Crystal	Space group	Case	experiment	Method	Remark	Result
Li2TlGaTe4	I-4	-2% uniaxial strain along [001]	-	PBEsol+D3	-	energy relative to the unstrained cell 0.720 meV/atom; uniaxial stress, positive in tension -0.352 GPa
Ni3Se4O2	R3	-	-	optB88-vdW	-	calculated band gap 0.0 eV
YPd2Al	P63/mmc	-	-	r²SCAN	-	volume 19 Å³/atom
NaCa2TaO5	Immm	-	-	r2SCAN+D3(BJ)-ATM	-	volume 14 Å³/atom
BaNiBiO6	P312	-	-	HSE06	-	volume 15 Å³/atom
cubic KTaO3	-	-	highest zone-centre phonon 838 cm⁻¹ (cubic perovskite, 232 K, infrared reflectance)	LDA	without LO-TO splitting	highest zone-center phonon 563 cm-1
In2Al3As3P2	R3m	+0.5% biaxial strain in the (0001) plane	-	r²SCAN	-	energy relative to the unstrained cell 0.594 meV/atom; mean in-plane stress, positive in tension 0.788 GPa
ZnAu2Al	P4/mmm	-	-	optB86b-vdW	-	density of states within about 0.2 eV of the Fermi level 0.236 states/eV per atom; mean Fermi velocity 12.51 10⁵ m/s
corundum V2O3	R-3c	-3% biaxial strain in the (10-10) plane	-	optB88-vdW+U	-	magnetic moment 0.8 μB/atom
ScPt2Zn	I4/mmm	-1.5% uniaxial strain along [100]	-	r²SCAN	-	volume 16 Å³/atom
SnGeSeTe	Pmn21	-	-	rVV10	-	formation energy -0.3 eV/atom
Al3GaSi2O10	Pnn2	-	-	GGA-PBEsol	-	transverse speed of sound in a polycrystal 4.923 km/s; elastic Debye temperature 732.2 K